Simulation summary

* aqueous cleavage of the Si-O bond of Si(OH)3-OH by water (helped by H3PO4), with 3 extra explicit water molecules and 1 M etchant, via an associative route: ωB97M-V/SMD//B3LYP-D4 (remark: this method missed its lab check) E_elec(PC) rel. to isolated reactants -52.1 kJ mol⁻¹